With r2SCAN, we obtain for zinc-blende BP (space group F-43m) a lattice constant a of 4.535 Å. Measurements on it find a = 4.54 Å (300 K).